Simulation summary

Fe7GaAl4 (#164), (10-10) facet, 7.0 Å film; LDA (remark: doubtful: it includes the strain energy of another functional's geometry); surface energy 2.6 J/m²
Ba2Ca2SbBiS (#107), (100) facet, 13.0 Å film; rev-vdW-DF2 (remark: doubtful: it includes the strain energy of another functional's geometry); surface energy 0.7 J/m²
PdZn3 (#139), (100) facet, 9.2 Å film; PET-OMat-S (machine-learned potential); surface energy 1.1 J/m²
Pd3NiSb8 (#148), (0001) facet, 11.1 Å film; PBEsol; surface energy 1.0 J/m²
Cs3K2AuAs2 (R-3m), (11-20) surface, 8.9 Å film; HISS (remark: doubtful: it includes the strain energy of another functional's geometry); surface energy 0.3 J/m²
Zr2Co2Al (#71), (010) facet, 10.4 Å film; HISS (remark: doubtful: it includes the strain energy of another functional's geometry); surface energy 2.2 J/m²
Pd2Al (#62), (001) facet, 7.8 Å film; r2SCAN+rVV10; surface energy 2.1 J/m²
Ba2CdSb2 (#36), (100) facet, 7.3 Å film; r2SCAN+SOC (remark: doubtful: it includes the strain energy of another functional's geometry); surface energy 0.7 J/m²
Ti4Ru (R-3m), (11-20) surface, 6.6 Å film; PBEsol; surface energy 2.3 J/m²
ZrNbNiP (P21/m), (010) surface, 3.6 Å film; HSE06 (remark: doubtful: it includes the strain energy of another functional's geometry); surface energy 2.3 J/m²
Ta2W (#63), (001) facet, 9.2 Å film; PET-OMat-S (machine-learned potential); surface energy 2.6 J/m²
Pd3InSn2 (#63), (110) facet, 12.2 Å film; r2SCAN; surface energy 1.1 J/m²
TiFe2Ga (Fm-3m), (110) surface, 8.1 Å film; PBEsol+SOC (remark: doubtful: it includes the strain energy of another functional's geometry); surface energy 2.2 J/m²
Sc5Ru4In (#123), (101) facet, 12.6 Å film; HSE06 (remark: doubtful: it includes the strain energy of another functional's geometry); surface energy 2.1 J/m²
TaNbWRu (F-43m), (110) surface, 9.0 Å film; HSE06 (remark: doubtful: it includes the strain energy of another functional's geometry); surface energy 3.2 J/m²
TaW3N4 (P-6m2), (11-20) surface, 4.3 Å film; PBEsol; surface energy 2.5 J/m²